First-principles data

Calculations on the reaction [C2H3O2]* + Ru(EtCp)2 → EtCp* + [C2H3O2]Ru(EtCp)* (Ru(EtCp)2 = bis(ethylcyclopentadienyl)ruthenium) at a full inhibitor layer of acetic acid (bound by AcOH → C2H3O2* + ½ H2; 7.6 per nm²), less one molecule per cell, on bare Ru(0001) (1.57 nm² cell) with optB88-vdW//r2SCAN+rVV10 (remark: not checked against measurements; from a constrained structure, not a true saddle) yield an apparent activation energy relative to the separated reactants of 4.00 eV and an activation energy E_a referenced to the adsorbed state of 4.81 eV. With r2SCAN+rVV10, we obtain for the reaction [C2H3O2]* + Hf(NO3)4 → NO3* + [C2H3O2]Hf(NO3)3* at a full inhibitor layer of acetic acid (bound by AcOH → C2H3O2* + ½ H2; 7.4 per nm²) on bare W(110) (1.48 nm² cell) (remark: not checked against measurements; from a constrained structure, not a true saddle) an apparent activation energy relative to the separated reactants of 3.35 eV. Calculations on the reaction O-H* + MoOCl4 → O-MoOCl3* + HCl on amorphous Al2O3 with 7.2 OH/nm² (simulation cell cross-section 1.11 nm²) with optB88-vdW//r2SCAN+rVV10 (remark: r2SCAN+rVV10 missed its lab check on barriers; one patch of a glass that a learned potential made; other bonds change too; the slab has a lower form) yield an apparent activation energy relative to the separated reactants of -1.20 eV. Calculations on the reaction Si-F + H2O → Si-OH + HF of one molecule with one Si-F bond in fluorine-doped silicate glass (SiOF) with 7 at% F (Si36F8O68 supercell) (at one typical bond of length 1.58 Å, where the Si under attack is bound to F at 1.58 Å and three O at 1.60, 1.62 and 1.62 Å, and the departing F to 1 Si) with r2SCAN on r2SCAN+rVV10 geometries (remark: barely checked against measurements; the glass is a bond-switching model; probably about 0.2 eV too low, to judge by coupled cluster on molecules) yield an E(TS) − E(free molecule) − E(empty glass) of 1.07 eV and a ΔE‡ relative to the molecule's lowest minimum beside the bond of 1.35 eV. Calculations on the reaction [C2H2N3]* + Hf(NMe2)4 → NMe2* + [C2H2N3]Hf(NMe2)3 (Hf(NMe2)4 = tetrakis(dimethylamido)hafnium) at a full inhibitor layer of 1,2,4-triazole (bound by triazole + NH2* → C2H2N3* + NH3; 3.4 per nm²) on NH2/NH-terminated amorphous Si3N4 (4.3 NH2/nm², 4.3 NH/nm²) (simulation cell cross-section 1.16 nm²) with optB88-vdW//r2SCAN+rVV10 (remark: not checked against measurements; its edge-sharing tetrahedra may be unusually reactive; one patch of a glass that a learned potential made; the slab has a lower form) yield an apparent activation energy relative to the separated reactants of 0.44 eV, an activation energy E_a referenced to the adsorbed state of 1.78 eV, a reaction energy from the separated reactants to the adsorbed products of -2.03 eV and a ΔE, separated reactants → separated products of -0.86 eV. Calculations on the reaction O-H* + MoO2Cl2 → O-MoO2Cl* + HCl at a full inhibitor layer of ethanol (bound by EtOH + OH* → C2H5O* + H2O; 3.4 per nm²) on amorphous SiO2 with 4.1 OH per nm² (1.45 nm² cell) with ωB97M-V//r2SCAN+rVV10 (remark: not checked against measurements; one patch of a glass that a learned potential made; the slab has a lower form) yield an apparent activation energy relative to the separated reactants of 0.66 eV, an activation energy E_a referenced to the adsorbed state of 1.28 eV, a reaction energy from the separated reactants to the adsorbed products of 0.14 eV and a ΔE, separated reactants → separated products of -0.01 eV. Calculations on the reaction [C5H7O2]* + Ru(EtCp)2 → EtCp* + [C5H7O2]Ru(EtCp)* (Ru(EtCp)2 = bis(ethylcyclopentadienyl)ruthenium) at a full inhibitor layer of acetylacetone (enol) (bound by Hacac + OH* → C5H7O2* + H2O; 3.1 per nm²) on amorphous Ta2O5 with 4.7 OH/nm² (simulation cell cross-section 1.27 nm²) with HSE06-D3(BJ)//r2SCAN+rVV10 (remark: not checked against measurements; a higher saddle may lie on the way; from a constrained structure, not a true saddle; one patch of a glass that a learned potential made; the constraint may raise the top; the slab has a lower form) yield an apparent activation energy relative to the separated reactants of 3.68 eV. Calculations on the reaction B-N + H2 → B-H + H-N of one molecule with one B-N bond in a-BN (sp²) (single typical site: bond length 1.46 Å, B under attack with 3 N neighbors, departing N with 3 B neighbors and angles to the bond of 119° and 129°) with r2SCAN on r2SCAN+rVV10 geometries (remark: barely checked against measurements; the glass is a bond-switching model; probably about 0.2 eV too low, to judge by coupled cluster on molecules; the attacked bond doesn't fully break) yield an E(TS) − E(free molecule) − E(empty glass) of 2.02 eV and a ΔE‡ relative to the molecule's lowest minimum beside the bond of 2.07 eV.